Calculated properties

Q: What does r2SCAN on r2SCAN+rVV10 geometries give for a free-standing (100) film of 6 cation layers cut from polar orthorhombic (Pca21) HfO2 (polar axis c, 1×2 cell, bare, doped with 1 N for O and 1 F for O per 51 Å² cell, dopants in the second cation layer) (remark: the same calculation in r2SCAN+rVV10 missed its lab check; the doped film is only metastable; the doped film is only metastable with the dopants in the middle)?
A: The seg. energy w.r.t. film centre (negative = favourable) is -0.124 eV per N.

Task: estimate the PBEsol ΔSCF on r2SCAN+rVV10 geometries result for an O atom (in a molecule with no bond to the surface; bonded to H and C; accepting an H bond from O, donating an H bond to O) of intact adsorbed iPrOH on α-quartz SiO<sub>2</sub>(0001) with a geminal silanol density of 9.7 nm⁻² (at a coverage of 0.70/nm²) (remark: its lab check passed, but had no case like this).
Answer: O 1s binding energy (referenced to the vacuum level of the adsorbate-free surface, calibrated to one measured line) 538.25 eV and O 1s relative binding energy (substrate line set to zero) 0.27 eV